Calculated properties

formula	system	theory	remark	result
aminated (001) surface of monoclinic HfO2 with bridging NH2 and OH densities of 3.8 and 3.8 nm⁻², respectively	reaction O-H* + MoCl5 → O-MoCl4* + HCl, supercell area of 1.06 nm²	optB88-vdW//r2SCAN+rVV10	not checked against measurements; the slab has a lower form	ΔEr for forming the adsorbed products from the non-interacting reactants -1.49 eV; ΔE, separated reactants → separated products -1.03 eV; energy cost of desorbing the volatile by-product 0.46 eV
methylated amorphous SiO2 as a model for SiOCH, with 2.8 Si–CH3 nm⁻² and 1.4 OH nm⁻²	reaction AlH3(NMe3) → AlH3* + NMe3 (AlH3(NMe3) = trihydrido(trimethylamine)aluminium) at a full inhibitor layer of (dimethylamino)trimethylsilane (bound by SiMe3(NMe2) + H* → SiC3H9* + C2H7N; 0.7 per nm²), supercell area of 1.45 nm²	rev-vdW-DF2//r2SCAN+rVV10	not checked against measurements; one patch of a glass that a learned potential made; the slab may have a lower form	ΔEr for forming the adsorbed products from the non-interacting reactants 0.22 eV; ΔE, separated reactants → separated products 0.57 eV